Simulation summary

Formula; System; Theory; Remark; Initial-state O 1s core-level shift (CLS) from the mean O binding energy in the defect-free film [eV]; ΔE_B(O 1s, initial state) with respect to the same site in the defect-free cell [eV]
non-crystalline InGaZnO4; "O atom (bonded to 3 In and 1 Zn; 3.52 Å from the defect) at interstitial H (charge -1; as H on metal; nearest metals In at 1.8 Å, In at 2.0 Å, Ga at 3.0 Å, Ga at 3.0 Å and In at 3.1 Å)"; DFT (r2SCAN); "not checked against measurements; a learned potential made the glass; usually not the lowest form at this charge; includes a lasting rearrangement of the glass; without the cell's charged background, about 0.2 eV higher per unit of positive charge; with the core hole its sign may differ"; 0.61; 0.35